## amorphous indium gallium zinc oxide with an atomic ratio of In:Ga:Zn = 1:1:2, Ga atom (neighbours O at 1.84, 1.85 and 1.88 Å; H at 1.52 Å; nearest metal In at 2.94 Å; 1.52 Å from the defect) at an O vacancy with one H 3.7 Å away (charge -1; as H on metal; the missing O was bonded to 2 Ga and 1 Zn; the metals nearest to the vacant site are Zn at 1.4 Å, In at 1.9 Å, Zn at 2.3 Å, Ga at 3.0 Å and Zn at 3.3 Å)
r2SCAN ΔSCF results
remark: not checked against measurements; a learned potential made the glass; metals trap two of the electrons, and in HSE06 such forms are almost never as stable as charge +1; without the cell's charged background, about 0.2 eV higher per unit of positive charge
core-level Ga 2p binding-energy shift (relative to its element's mean in the defect-free film): 0.11 eV

## amorphous In-Ga-Zn oxide (In:Ga:Zn = 2:1:2), O atom (bonded to 1 In, 1 Ga and 2 Zn at 1.91 to 2.33 Å), defect-free, quenched sample 5
r2SCAN with semicore states results
remark: such values missed their lab check; a learned potential made the glass
quadrupole coupling C_Q of ¹⁷O: 1.87 MHz

## low-density a-InGaZnO4 (ρ = 5.53 g/cm³), O atom (bonded to 1 Ga and 2 Zn; 3.67 Å from the defect) at interstitial H (charge +1; as a hydroxyl; nearest metals Ga at 2.3 Å, Zn at 2.3 Å, Zn at 2.7 Å, Ga at 2.8 Å and In at 3.0 Å)
LAK on r2SCAN geometries results
remark: such values missed their lab check; a learned potential made the glass
quadrupole coupling C_Q of ¹⁷O: 5.58 MHz

## decomposition of adsorbed Al(CH3)Cl2 to adsorbed AlCl2 and adsorbed CH3 on Al/Ru-terminated RuAl(110)
optB88-vdW//rev-vdW-DF2 results
remark: this method puts whole depositions too far uphill
reaction energy (each species adsorbed separately): 0.17 eV

## clean GaAs(110) surface, reaction Ga(CH3)3(g) → Ga(CH3)2* + CH3* (dissociative adsorption; Ga(CH3)2 goes to the Sb atom and CH3 to the Ga atom) at two bonded surface atoms (bare Ga and bare Sb), cell cross-section 1.35 nm² parallel to the surface
RPBE//r2SCAN+rVV10 results
remark: r2SCAN+rVV10 missed its lab check on barriers
activation barrier (from the adsorbed state): 0.21 eV
transition-state energy (relative to the separated reactants): 0.50 eV
reverse barrier: 0.42 eV
overall barrier (largest rise from any state to a later one): 0.50 eV

## the reaction Ni(EtCp)2* → Ni(EtCp)* + (EtCp)* on Ni/Si-terminated NiSi(111) precovered with 2.6 H per nm², 1.54 nm² cell
r2SCAN+rVV10//rev-vdW-DF2 results
remark: the same calculation in rev-vdW-DF2 missed its lab check on clean surfaces' barriers; any barrier to entering the layer is left out; DFT didn't follow the whole path
energy of the transition state relative to the gas-phase reactant: -0.40 eV

## HfZrO4 (space group Pc), N on O's site, on the O site with 2 Hf + 1 Zr neighbours at a mean 2.11 Å, net spin 0 μB at charge +1 and 1 μB at charge 0
DFT (r2SCAN) results
remark: a lower electronic state was found; one charge is never the lowest (negative U); such values missed their lab check
relaxation energy (charge +1, from the geometry of charge 0): 1.55 eV

## zinc-blende GaAs (space group F-43m), Re on Ga's site, in its lowest form at each charge
DD-r2SCAN results
relaxation volume (charge 0): -0.6 Å³
slope of the formation energy with tensile biaxial strain in the (001) plane (charge 0): 3 meV/%
slope of the formation energy with tensile strain under uniaxial stress along [110] (charge 0): 2 meV/%